At the r2SCAN+rVV10 level, Ca₂Mg₂CuAs₃ in P6₃/mmc, hexagonal shows a calculated min. direct gap of 1.24 eV.